Simulation summary

- a 5-atom Mn cluster on bare TiN(111), ending in Ti, unreacted with the surface: r2SCAN+rVV10 (remark: this method missed its lab check; the slab's magnetism may be an artefact) energy of the heaped or upright form less the flat-lying form 0.96 eV